Simulation summary

1. As2Se2S (C2/m), T = 300 K: r²SCAN+rVV10 frequency at which the normalised accumulated lattice thermal conductivity for 100 nm crystallites reaches 50% 49 1/cm, frequency at which the normalised accumulated lattice thermal conductivity for 100 nm crystallites reaches 90% 108 1/cm